## Ac₂SnBr₈ (#12)
r2SCAN+rVV10 results
effective mass of electrons: 1.20 mₑ

## Zr₃Pt₄Sb₄ (#121)
r2SCAN results
effective mass of electrons: 0.67 mₑ